DFT results

DD-PBE0 run on H_i in a-In-Ta-O (In:Ta = 5:1) (remark: a learned potential made the glass; not checked against measurements; single trapped electrons weren't searched, and may be lower in hybrids; some of its traps are shallow in r2SCAN, and may ionise in a larger cell) finished: σ[ε(+1/-1)], site-to-site = 0.25 eV, site-to-site variation (standard deviation) of the +1/-1 level, after any energetically favourable hop at each charge = 0.24 eV
r²SCAN run on O vacancy that has trapped two H in amorphous In–Zn oxide of composition In:Zn = 1:2 (remark: a learned potential made the glass; not checked against measurements; the RPA puts such levels lower in energy) finished: σ[ε(+2/0)], site-to-site = 0.18 eV
r²SCAN run on H_i in a-Sn-Zn-O (Sn:Zn = 2:1) (remark: a learned potential made the glass; not checked against measurements; the RPA puts such levels lower in energy) finished: width (standard deviation) of the distribution of (+1/-1) transition levels over sites (charge -1 limited to the hydride form) = 0.21 eV
DD-PBE0 run on N occupying the oxygen site in amorphous 2:3:1 In-Ga-Zn oxide (remark: a learned potential made the glass; not checked against measurements, and a related check on crystals missed) finished: σ[ε(+1/-1)], site-to-site = 0.29 eV
HSE06 (relaxed in HSE06) run on Cl occupying the oxygen site in amorphous 1:4:1 In-Ga-Zn oxide (remark: a learned potential made the glass; not checked against measurements; some of its traps are shallow in r2SCAN, and may ionise in a larger cell) finished: σ[ε(+1/-1)], site-to-site = 0.29 eV
HSE run on O-site F in amorphous In-Zn mixed oxide ([In]:[Zn] = 1:3) (remark: a learned potential made the glass; not checked against measurements; some sites trap no further electrons; some of its traps are shallow in r2SCAN, and may ionise in a larger cell) finished: σ[ε(+1/-1)], site-to-site = 0.38 eV
r²SCAN run on pair of hydrogen atoms in a single oxygen vacancy in a-InGaZnO4 at a low density of 4.75 g/cm³ (remark: a learned potential made the glass; not checked against measurements; the RPA puts such levels lower in energy) finished: σ[ε(+2/0)], site-to-site = 0.18 eV, site-to-site variation (standard deviation) of the +2/0 level, after any energetically favourable hop at each charge = 0.18 eV
HSE06 (relaxed in HSE06) run on H atom trapped in an O vacancy in amorphous In-Ga-Sn-Zn oxide (In:Ga:Sn:Zn = 2:1:1:2) (remark: a learned potential made the glass; not checked against measurements; the RPA puts such levels lower in energy; some of its traps are shallow in r2SCAN, and may ionise in a larger cell; at some sites another trap is over 1 eV lower) finished: σ[ε(+1/-1)], site-to-site = 0.29 eV, site-to-site variation (standard deviation) of the +1/-1 level, after any energetically favourable hop at each charge = 0.31 eV
r²SCAN run on H_i in a-In-Hf-O (In:Hf = 5:1) (remark: a learned potential made the glass; not checked against measurements; the RPA puts such levels lower in energy; some of its traps are shallow in r2SCAN, and may ionise in a larger cell) finished: σ[ε(+1/-1)], site-to-site = 0.25 eV, site-to-site variation (standard deviation) of the +1/-1 level, after any energetically favourable hop at each charge = 0.23 eV
HISS run on an O vacancy in amorphous In-Al oxide (In:Al = 2:1) (remark: a learned potential made the glass; not checked against measurements; leaves out sites that trap nothing; some of its traps are shallow in r2SCAN, and may ionise in a larger cell) finished: σ[ε(+2/0)], site-to-site = 0.45 eV, site-to-site variation (standard deviation) of the +2/0 level, after any energetically favourable hop at each charge = 0.24 eV, site-to-site standard deviation of the ε(+2/0) charge-transition level, both charge states at the same site = 0.31 eV
r²SCAN run on an O vacancy in amorphous In2O3 (in cells of 150 atoms) (remark: a learned potential made the glass; not checked against measurements; the RPA puts such levels lower in energy; leaves out sites that trap nothing; some of its traps are shallow in r2SCAN, and may ionise in a larger cell) finished: σ[ε(+2/0)], site-to-site = 0.32 eV, site-to-site variation (standard deviation) of the +2/0 level, after any energetically favourable hop at each charge = 0.21 eV
HSE06 (relaxed in HSE06) run on V_O in a-In-Sn-Zn-O (In:Sn:Zn = 4:1:1) (remark: a learned potential made the glass; not checked against measurements; the RPA puts such levels lower in energy; some of its traps are shallow in r2SCAN, and may ionise in a larger cell; leaves out sites that trap nothing; at some sites another trap is over 1 eV lower) finished: σ[ε(+2/0)], site-to-site = 0.43 eV, site-to-site variation (standard deviation) of the +2/0 level, after any energetically favourable hop at each charge = 0.39 eV, site-to-site standard deviation of the ε(+2/0) charge-transition level, both charge states at the same site = 0.30 eV